First-principles data

Formula  Symmetry  Case  Functional  Remark  Result
uncovered (110) face of tungsten  -  band of the skeletal bend at N bonded to two C and two W (mixed with the rock of CH3 bonded to N; the highest in wavenumber of 3 such; one mode per cell) at the reacting site after the step SiMe3(NMe2) → SiMe3* + NMe2*, 1.1 nm² cell  rev-vdW-DF2  not checked against measurements; the product may have lower forms  infrared intensity per cell for polarization perpendicular to the surface 0.0 km/mol
O vacancy near the interface of amorphous HfO$_{2}$ on single-layer WSe$_{2}$  -  5.2 Å into the amorphous HfO2 from interface 1, at a site bonded to 4 Hf  HSE06+D3(BJ)  one site in one model  total spin magnetic moment (q = +2) 0.00 μ_B; minimum Hf–Hf distance across the vacancy (q = +2) 3.40 angstrom
OH-terminated amorphous InGaZnO$_{4}$ (6.9 OH nm⁻²)  -  band of the Ga-O stretch of OH bonded to Ga (the higher in wavenumber of 2 such; one mode per cell) at the reacting site before the step O-H* + O-ZnEt* → (O)2Zn* + C2H6 (earlier: ZnEt2 binds at O-H and loses Et as C2H6), 1.2 nm² cell  r2SCAN+rVV10  one small patch, and a learned potential made the glass  avg. bond length (stretching bonds) 1.788 angstrom; Cartesian IFC between the bonded atoms in the bond direction 20.0 eV/Å²
bixbyite indium oxide  Ia-3, #206  Mg-Zr pair (Mg$_{\mathrm{In}}$–Zr$_{\mathrm{In}}$), charge +1, spin 1/2, on the In site with 6 O at a mean 2.18 Å and the In site with 6 O at a mean 2.19 Å, about C1 symmetry, nucleus: In with 5 O at 2.09 to 2.19 Å, 2.58 Å from the atom with the most spin  DD-PBE0 on HSE06 geometries  -  C$_{Q}$(¹¹⁵In) 146 MHz; atomic spin population (Voronoi partitioning) -0.005 electrons
(0001) surface of β-Si$_{3}$N$_{4}$ terminated by OH (6.0 nm⁻²) and NH (6.0 nm⁻²)  -  etch step (*N)2(*NH)SiF + HF(g) → (*N)2SiF2···*NH2 (HF adding across the Si-N back bond (to *NH), with a neighbouring group of the surface as the proton's relay), 1.50 nm² cell  HSE06-D3(BJ)//r2SCAN+rVV10 with a ωB97M-V cluster correction  not checked against measurements; the surface is metastable, as it has a lower form  reactant adsorption energy (negative if bound) -0.56 eV
amorphous Ga-Zn-O with Ga:Zn = 1:1  -  O atom (bonded to 2 Ga and 2 Zn; 3.16 Å from the defect) at an O vacancy holding two H (charge +2; as one H on metal and a hydroxyl; the missing O was bonded to 2 Ga and 1 Zn; nearest metals Ga at 1.5 Å, Zn at 2.4 Å, Ga at 2.5 Å, Zn at 3.1 Å and Zn at 3.3 Å)  LAK on r2SCAN geometries  such values missed their lab check; a learned potential made the glass  ¹⁷O QCC (C_Q) -2.65 MHz
diamond cubic silicon  Fd-3m, #227  Ge-Te pair (Ge$_{\mathrm{Si}}$–Te$_{\mathrm{Si}}$), charge +1, spin 1/2, about C3v symmetry, nucleus: Si with 4 Si at 2.35 to 2.36 Å, 5.73 Å from the atom with the most spin, mean of 3 alike  HSE06  probably depends on the cell's size; sensitive to the k-mesh; the isotropic part lacks core polarization  ²⁹Si principal hyperfine coupling constant (smallest in magnitude) -17.8 MHz; ²⁹Si principal hyperfine coupling constant (intermediate in magnitude) -17.9 MHz; silicon-29 hyperfine interaction along the principal axis of strongest coupling -18.7 MHz
HfO$_{2}$ (hafnium oxide)  Pca2$_{1}$, #29  N-Si pair (N$_{\mathrm{O}}$–Si$_{\mathrm{Hf}}$), charge 0, spin 1/2, on the O site with 3 Hf at a mean 2.10 Å, about C1 symmetry, nucleus: Hf with 6 O at 2.10 to 2.22 Å and 1 N at 2.24 Å, 2.24 Å from the atom with the most spin  HSE06  this charge is never the stable one; the electron may be partly the host's own; the isotropic part lacks core polarization  Hf-177 isotropic HFCC -21.4 MHz; ¹⁷⁷Hf anisotropic hyperfine parameter b (A∥ = a + 2b) -0.67 MHz
interstitial H in amorphous In-Mg oxide (In:Mg = 5:1)  -  mean over samples  HSE06 (relaxed in HSE06) + transition-state theory with r2SCAN prefactors  a learned potential made the glass; the activation energy is too high, to judge by measurements on In-Ga-Zn oxides  log₁₀ D$_{q}$ (cm² s⁻¹), q = +1, at 100 °C -18.2; log₁₀ D$_{q}$ (cm² s⁻¹), q = +1, at 200 °C -14.7; log₁₀ D$_{q}$ (cm² s⁻¹), q = +1, at 300 °C -12.4; log₁₀ D$_{q}$ (cm² s⁻¹), q = +1, at 400 °C -10.8
the reaction chd* → cyclo[CH2CHCHCHCHCH]* + H* on Rh(111) precovered with 3.0 PF3 per nm²  -  1.01 nm² cell, chd: 1,3-cyclohexadiene  harmonic transition-state theory on r2SCAN+rVV10//rev-vdW-DF2  the same calculation in rev-vdW-DF2 missed its lab check on clean surfaces' barriers; the saddle is mainly another motion than the bond's breaking; the slab's lower magnetic state isn't used; may be too fast, as any rise to the separated fragments isn't counted  log10 of the forward rate coefficient in s⁻¹ at 200 °C 9.6; log10 of the forward rate coefficient in s⁻¹ at 300 °C 10.2; log10 of the forward rate coefficient in s⁻¹ at 400 °C 10.7
bare AlN(10-10) surface  -  surface N atom (bonded to 3 Al, and to Si of the adsorbate; 0.1 Å above the adsorbate-free surface's top heavy atom) beside reacted SiH3(NiPr2) (split into C6H16NSi (on Al and N) and H (on Al)), coverage 1.08 per nm²  HSE06 ΔSCF on r2SCAN+rVV10 geometries  its lab check passed, but had no case like this; other products may be lower  E$_{B}$(N 1s) (adsorbate-free surface E$_{vac}$ = 0, calibrated to one experimental line) 402.18 eV; N 1s binding energy shift relative to the substrate peak 1.06 eV
h-boron nitride  -  Si-vacancy pair (Si$_{\mathrm{B}}$–V$_{\mathrm{N}}$), at the measured lattice, charge +1, spin 1/2, about C2 symmetry, nucleus: Si with 2 N at 1.71 Å, part of the defect, 2.21 Å from the atom with the most spin  PBEsol on HSE06 geometries  the isotropic part lacks core polarization  Fermi-contact hyperfine coupling a for silicon-29 59.6 MHz; silicon-29 dipolar hyperfine coupling constant (A∥ − A$_{iso}$)/2 -22.4 MHz
O/Cu(111) at a coverage of 6.1 atoms/nm²  -  recoil ejection of CuO from the surface, kick along the outward normal to the group CuO as a whole with ligands that it shared with its neighbours, which has 9 Cu-Cu and 2 O-Cu bonds to the surface and whose Cu lies 1.13 Å below the highest atom, 0.66 nm² cell at 0 K, one trajectory after a recoil of 7.654 eV  r2SCAN molecular dynamics  -  CuO restoring force (t = 125.3 fs) 1.98 eV/Å; CuO restoring force (t = 165.8 fs) 0.58 eV/Å
CCHCHCHCO(ads) → CCHCHCHC(ads) + O(ads) on the Ir(100) surface  -  -  harmonic transition-state theory on RPBE//rev-vdW-DF2  -  log10 of the forward rate coefficient in s⁻¹ at 200 °C 5.1; log10 of the forward rate coefficient in s⁻¹ at 300 °C 6.4; log10 of the forward rate coefficient in s⁻¹ at 400 °C 7.4; log₁₀(k_−1/s⁻¹), reverse step, per site with θ = 1 for each reacting adsorbate, T = 300 °C 8.1
zinc-blende gallium arsenide  F-43m, #216  Cr-for-Ga substitution, charge -1, spin 2, about Cs symmetry, nucleus: As with 3 Ga at 2.41 to 2.44 Å and 1 Cr at 2.49 Å, 2.49 Å from the atom with the most spin, mean of 2 alike  PBEsol on HSE06 geometries  the isotropic part lacks core polarization; in a test radical the isotropic part was over 25% off the all-electron value  ⁷⁵As isotropic hyperfine coupling constant a$_{iso}$ -21.9 MHz; ⁷⁵As dipolar hyperfine coupling A$_{dip}$ (A∥ = A$_{iso}$ + 2A_dip) -3.74 MHz
NF$_{3}$ on C-type (bixbyite) Y$_{2}$O$_{3}$(111) after fluorination to 3.1 bridging F per square nanometre  -  coverage 0.52 per nm², intact  HSE06-D3//r2SCAN+rVV10  not checked against measurements; at best metastable, as a reacted form is lower in r2SCAN+rVV10  E$_{ad}$ (negative values indicate attraction to the surface) -0.34 eV
amorphous SnO2  -  reaction Sn-O + CH3OH → Sn-OCH3 + H-O of one molecule with one Sn-O bond, at one 2.13 Å bond picked as typical, with the attacked Sn bonded to 6 O, and the leaving O to 3 Sn at angles of 99° and 105° to the bond, before the molecule comes  r2SCAN+rVV10  a learned potential made the glass  Bader charge on Sn at the site of attack 2.52 e; Bader effective charge of the departing O atom -1.26 e
Cr at the W site of a free-standing 2H-phase Janus WSSe monolayer  -  -  rev-vdW-DF2  its spin or shape changed in this method; such values missed their lab check  (0/−) thermodynamic transition level above the valence band edge 1.75 eV; (0/−) thermodynamic transition level below the conduction band edge 0.00 eV; vacuum-aligned ε(0/-1) -3.89 eV
hydroxylated α-Al$_{2}$O$_{3}$ (0001) with a bridging OH density of 15.3 nm⁻²  -  reaction O-H* + Si(NMe2)4 → O-Si(NMe2)3* + HNMe2 (first ligand exchange), 1.37 nm² cell  RPBE//r2SCAN+rVV10  r2SCAN+rVV10 missed its lab check on barriers  activation energy E$_{a}$ measured from the adsorbed state 3.71 eV; ΔE‡ relative to separated reactants 4.35 eV; reverse energy barrier from the product state before desorption 3.00 eV; overall barrier for reaction and desorption, taken as the largest uphill energy difference from any earlier to any later state 4.35 eV
V_S carrying 2 extra H atoms near the amorphous Al$_{2}$O$_{3}$/single-layer MoS$_{2}$ interface  -  1.5 Å into the monolayer MoS2 from interface 1  HISS  one site in one model; shallow levels aren't counted  most stable charge state for E$_{F}$ at the valence band maximum of monolayer MoS$_{2}$ 2 e; stable defect charge at E$_{C}$ − E$_{F}$ = 0 in 1L MoS$_{2}$ 0.00 e
Al2Sc  Fd-3m  free-standing 0.8 nm diameter [110] nanowire, 15 atoms per repeat, as Al10Sc5  RPBE on rescaled r2SCAN geometries  not checked against measurements  E − E$_{bulk}$ per atom at 0 K 0.810 eV per atom; (E − E$_{bulk}$)/A at 0 K (A the nominal surface area) 1.41 J m⁻²
SiCH3(a) → CH3(a) + Si(a) on the Pt(111) facet  -  -  RPBE//rev-vdW-DF2  not checked against measurements  reaction energy for separately adsorbed reactants and products 0.91 eV
reaction Cu(cyclo[CH2CH2CHCHCH2CHCHCH])(hfac)* → Cu(hfac)* + cyclo[CH2CH2CHCHCH2CHCHCH]* on Al/Cu-terminated η2-CuAl(001) (axes b < c < a)  -  hfac: hexafluoroacetylacetonate  harmonic transition-state theory on RPBE//rev-vdW-DF2  no saddle, and the path may rise further  log₁₀(k_−1/s⁻¹), reverse step, per site with θ = 1 for each reacting adsorbate, T = 300 °C 11.3
the reaction Rh(CH2CHCH2)(CO)* → Rh(CH2CHCH2)* + CO* on Si-terminated MnP-type RhSi(011) (axes b < a < c) precovered with 6.3 Cl per nm²  -  1.58 nm² cell  harmonic transition-state theory on r2SCAN+rVV10//rev-vdW-DF2  the same calculation in rev-vdW-DF2 missed its lab check on clean surfaces' barriers; the barrier may be far too high, as the path may not begin at the reactant's lowest pose  log10 of the forward rate coefficient in s⁻¹ at 200 °C 1.4; log10 of the forward rate coefficient in s⁻¹ at 300 °C 3.4; log10 of the forward rate coefficient in s⁻¹ at 400 °C 4.9; log₁₀(k_−1/s⁻¹), reverse step, per site with θ = 1 for each reacting adsorbate, T = 300 °C 1.7